{"compound": "yttrium hypocarbide", "space_group": "P63/mmc, No. 194", "method": "DFT-r2SCAN", "zz component of the Y electric-field-gradient tensor in its principal axis system [×10²¹ V/m²]": 2.27, "asymmetry parameter η of the Y EFG tensor": 0.00, "zz component of the C electric-field-gradient tensor in its principal axis system [×10²¹ V/m²]": 0.52, "asymmetry parameter η of the C EFG tensor": 0.00}